Calculated properties

compound; system; functional; smallest-magnitude principal value of the ¹³C hyperfine tensor [MHz]; intermediate-magnitude principal value of the ¹³C hyperfine tensor [MHz]; ¹³C hyperfine tensor eigenvalue with the largest absolute value [MHz]; part of the ¹³C hyperfine constant a_iso due to core-electron spin polarization [MHz]
4H-SiC; Y on the Si site (Y_Si), 4H polytype, charge 0, spin 1/2, on the quasi-cubic site of Si, about Cs symmetry, nucleus: C with 3 Si at 1.85 to 1.88 Å and 1 Y at 2.23 Å, with the most spin; HSE06; 16.5; 16.6; 179; -62.9